Calculations on SiHCl3 adsorbed on bare GaN(10-10) (coverage 1.01 per nm², intact) with r2SCAN+rVV10 (remark: not checked against measurements; at best metastable, as a reacted form is lower in r2SCAN+rVV10) yield an adsorption energy (negative if bound) of -0.74 eV.